DFT results

[HSE06] Ag2Au7In2 [C2/m]: theoretical band gap = 0.00 eV